Calculated properties

Formula	Symmetry	System	Functional	Remark	E<sub>surf</sub> [J/m^2]
dysprosium niobium boride DyNbB<sub>4</sub>	P6/mmm, hexagonal	(11-24) facet	PBEsol	-	2.90
(321) intermetallic ErZr<sub>3</sub>Ru<sub>4</sub> surface	Im-3m, cubic	-	r2SCAN	-	2.33
(110) intermetallic Fe<sub>8</sub>NiRh<sub>3</sub> surface	P4/mmm, tetragonal	-	r2SCAN	-	2.45
cobalt nickel silicide CoNi<sub>2</sub>Si<sub>6</sub>	P-3m1, trigonal	(0001) facet, nonmagnetic calculation	r2SCAN	-	1.25
(111) WMo<sub>2</sub>Sb<sub>4</sub>AsTe<sub>2</sub> surface	I4/mmm, tetragonal	-	r2SCAN+rVV10	-	1.33
(10-12) Sc<sub>4</sub>AsSe<sub>3</sub> surface	P-3m1, trigonal	-	PBEsol	-	1.06
TlPO3	P212121	(001) surface, another cut	r2SCAN	-	0.14
Li6Al2Si	P-3m1	(01-11) surface	PBEsol	-	0.86
yttrium zirconium boride YZr<sub>2</sub>B<sub>6</sub>	P6/mmm, hexagonal	(30-32) facet	r2SCAN	-	2.77
potassium actinium sulfide KAcS<sub>2</sub>	R-3m, rhombohedral	(0001) facet	r2SCAN+rVV10	-	0.54
lanthanum palladium selenide La<sub>3</sub>Pd<sub>3</sub>Se<sub>4</sub>	I-43d, cubic	(100) facet	r2SCAN	perhaps lowered by a distortion	0.53
yttrium bismuth oxide Y<sub>2</sub>BiO	P4/nmm, tetragonal	(110) facet	r2SCAN	-	0.85
yttrium tantalum nitride Y<sub>4</sub>TaN<sub>5</sub>	C2/m, monoclinic	(101) facet	r2SCAN	-	1.24
rubidium molybdenum nitride Rb<sub>3</sub>Mo<sub>2</sub>N<sub>5</sub>	R-3c, rhombohedral	(01-12) facet	r2SCAN	-	0.73
(010) BeB<sub>2</sub>CN<sub>4</sub> surface	Pmn2<sub>1</sub>, orthorhombic	-	r2SCAN	-	1.74
sodium carbide NaC<sub>6</sub>	R3m, rhombohedral	(0001) facet	r2SCAN	-	0.10
cadmium beryllium telluride CdBe<sub>4</sub>Te<sub>5</sub>	I-4m2, tetragonal	(118) facet	r2SCAN+rVV10	-	0.60
BaSrV2O6	P63/mmc	(10-12) surface	r2SCAN	-	0.93
(30-31) NF<sub>3</sub> surface	P6<sub>3</sub>, hexagonal	-	r2SCAN+rVV10	-	0.09
(11-20) BaSr<sub>3</sub>In<sub>5</sub>Ga<sub>3</sub>Ge<sub>15</sub> surface	R3, rhombohedral	-	r2SCAN	perhaps lowered by a distortion	0.69
tantalum tungsten silicide TaWSi<sub>4</sub>	P4/mmm, tetragonal	(111) facet	r2SCAN	-	2.56
Zr6TaSbO17	Ima2	(101) surface	r2SCAN	may be polar	1.75
strontium beryllium iodide SrBeI<sub>4</sub>	I4<sub>1</sub>/amd, tetragonal	(310) facet	r2SCAN+rVV10	-	0.19
mercury zinc selenide Hg<sub>2</sub>Zn<sub>5</sub>Se<sub>5</sub>	Pm, monoclinic	(001) facet	r2SCAN+rVV10	-	0.31